Simulation summary

We ran PET-MAD-S 1.6 (machine-learned potential) on AlIn₂NP₂ [P3m1] and found that its Voigt–Reuss–Hill shear modulus is 39.70 GPa, its VRH-averaged elastic modulus E is 103.3 GPa, its elastic modulus C11 is 148.1 GPa, its elastic modulus C12 is 55.32 GPa, its elastic modulus C13 is 49.68 GPa and its elastic modulus C33 is 177.1 GPa.
When AgTi₄SiN₂ [P6̄m2] is calculated with PET-OMat-S (machine-learned potential), the Voigt–Reuss–Hill shear modulus is 71.89 GPa, the VRH-averaged elastic modulus E is 185.9 GPa, the elastic modulus C11 is 257.6 GPa, the elastic modulus C12 is 95.16 GPa, the elastic modulus C13 is 97.53 GPa and the elastic modulus C33 is 249.7 GPa.
We ran DFT-PBEsol on GaBa₃O₄F [I4/mcm] and found that its Voigt–Reuss–Hill shear modulus is 40.10 GPa, its VRH-averaged elastic modulus E is 103.9 GPa, its elastic modulus C11 is 117.9 GPa, its elastic modulus C12 is 67.12 GPa and its elastic modulus C13 is 60.80 GPa.
We ran SevenNet-0 (machine-learned potential) on NaK₃Rb₂O₂Te [Pmm2] and found that its Voigt–Reuss–Hill shear modulus is 8.57 GPa, its VRH-averaged elastic modulus E is 22.24 GPa, its Poisson's ratio (Voigt–Reuss–Hill average) is 0.297, its aggregate compressional wave velocity VP is 3.403 km/s, its isotropic aggregate VS is 1.827 km/s and its Debye temperature from elastic wave velocities is 187.8 K.
When Mg₄STeSe₂ [Amm2] is calculated with LDA+SOC, the Voigt–Reuss–Hill shear modulus is 15.29 GPa, the VRH-averaged elastic modulus E is 41.51 GPa, the frequency of the highest optical mode at Γ in the computed cell is 323.6 cm-1, the ΔH_mix relative to Mg₄STe₃ (Amm2) and Mg₄SSe₃ (Amm2) is 15.84 meV per atom, the Poisson's ratio (Voigt–Reuss–Hill average) is 0.358 and the aggregate compressional wave velocity VP is 4.565 km/s.
We ran DFT-PBEsol on GaAl2In2BAs6 [Cm] and found that its Voigt–Reuss–Hill shear modulus is 36.81 GPa, its VRH-averaged elastic modulus E is 93.96 GPa, its frequency of the highest optical mode at Γ in the computed cell is 587.2 cm-1, its ΔH_mix relative to GaAl₄BAs₆ (Cm) and GaIn₄BAs₆ (Cm) is -5.074 meV per atom, its Poisson's ratio (Voigt–Reuss–Hill average) is 0.276 and its empirically estimated Vickers hardness is 5.559 GPa.
We ran PET-MAD-S 1.6 (machine-learned potential) on VRhBa₂O₆ [Fm3̄m] and found that its Voigt–Reuss–Hill shear modulus is 98.10 GPa, its VRH-averaged elastic modulus E is 247.8 GPa, its elastic modulus C11 is 291.6 GPa, its elastic modulus C12 is 115.9 GPa, its elastic modulus C44 is 105.6 GPa and its Poisson's ratio (Voigt–Reuss–Hill average) is 0.263.
We ran Stillinger-Weber (force field) on Zn₂Hg₂STe₂Se [Pm] and found that its Voigt–Reuss–Hill shear modulus is 22.63 GPa, its VRH-averaged elastic modulus E is 60.52 GPa, its Poisson's ratio (Voigt–Reuss–Hill average) is 0.337, its aggregate compressional wave velocity VP is 3.667 km/s, its isotropic aggregate VS is 1.818 km/s and its Debye temperature from elastic wave velocities is 201.9 K.
We ran PET-OMat-S (machine-learned potential) on InGa4N5 [Imm2] and found that its Voigt–Reuss–Hill shear modulus is 92.60 GPa, its VRH-averaged elastic modulus E is 231.2 GPa, its Poisson's ratio (Voigt–Reuss–Hill average) is 0.248, its empirically estimated Vickers hardness is 13.98 GPa, its aggregate compressional wave velocity VP is 6.711 km/s and its isotropic aggregate VS is 3.884 km/s.
When Zn₂Ti [P6̄2m] is calculated with SevenNet-0 (machine-learned potential), the Voigt–Reuss–Hill shear modulus is 31.61 GPa, the VRH-averaged elastic modulus E is 86.20 GPa, the elastic modulus C11 is 154.7 GPa, the elastic modulus C12 is 94.76 GPa, the elastic modulus C13 is 84.69 GPa and the elastic modulus C33 is 122.7 GPa.
When Au₃RbSi [R3m] is calculated with N12, the Voigt–Reuss–Hill shear modulus is 20.40 GPa, the VRH-averaged elastic modulus E is 55.37 GPa, the elastic modulus C11 is 109.8 GPa, the elastic modulus C12 is 59.67 GPa, the elastic modulus C13 is 48.15 GPa and the elastic modulus C33 is 70.78 GPa.
When GaAl₃S₄Te₂ [Cm] is calculated with PET-OMAD-S (machine-learned potential), the Voigt–Reuss–Hill shear modulus is 20.48 GPa, the VRH-averaged elastic modulus E is 49.66 GPa, the frequency of the highest optical mode at Γ in the computed cell is 460.8 cm-1, the ΔH_mix relative to Ga₂S₂Te (I41md) and Al₂S₂Te (I41md) is 0.029 meV per atom, the Poisson's ratio (Voigt–Reuss–Hill average) is 0.212 and the aggregate compressional wave velocity VP is 3.972 km/s.